Q: What does r2SCAN+rVV10 give for NMe3 adsorbed on Co(0001), with a full layer of H in fcc hollows (coverage 1.19 per nm², intact) (remark: at best metastable, as a reacted form is lower in r2SCAN+rVV10)?
A: The nearest nonbonded approach of adsorbate N to surface Co is 3.05 Å.